DFT results

CF2 adsorbed on bare IrO2(110), coverage 0.83 per nm², intact / vdW-DF2 (remark: the thin slab distorts; at best metastable, as a reacted form is lower in r2SCAN+rVV10) / length of the shortest adsorbate-to-surface C-Ir bond 2.17 angstrom
amorphous oxide of In and Ga in the atomic ratio 2:1, In atom (bonded to 6 O; 3.59 Å from the defect) at interstitial H (charge +1; as a hydroxyl; nearest metals In at 2.6 Å, In at 2.8 Å, In at 2.8 Å, Ga at 3.3 Å and In at 3.6 Å) / r²SCAN (remark: such values missed their lab check, which had only other elements; a learned potential made the glass) / C_Q (e²qQ/h) of ¹¹⁵In 154 MHz / asymmetry ηQ of the quadrupole coupling tensor 0.61
missing C atom near the SiO2/4H-SiC(1-100) interface, 5.6 Å past interface 2 into 4H-SiC, position bonded to 4 silicon atoms / r²SCAN (remark: one site in one model; shallow levels aren't counted) / trap charge state in equilibrium with EF at Ev of 4H-SiC 2 e / stable charge q for a Fermi energy at the 4H-SiC conduction-band edge -2 e
clean α-Al2O3(0001), Cl atom (bonded to Al of the surface) of reacted SiMe2Cl2 (split into C2H6ClSi (on O) and Cl (on Al)), surface coverage 0.73 nm⁻² / r²SCAN ΔSCF on r²SCAN+rVV10 geometries (remark: not checked against measurements; other products may be lower) / core-level Cl 2p3/2 binding-energy shift (relative to Cl bonded to Si in gaseous SiMe2Cl2) -2.78 eV / initial-state part of the Cl 2p3/2 shift (relative to Cl bonded to Si in gaseous SiMe2Cl2) -2.00 eV / final-state (screening) part of the Cl 2p3/2 shift (relative to Cl bonded to Si in gaseous SiMe2Cl2) -0.78 eV